Calculated properties

TiPdZn2 (110) surface (space group F-43m, cubic), t_film = 6.5 Å
functional: DFT-HSE06
work function: 4.22 eV

Mg5In4Al (110) surface (space group P4/mmm, tetragonal), t_film = 8.9 Å
functional: DFT-HSE06
work function: 3.93 eV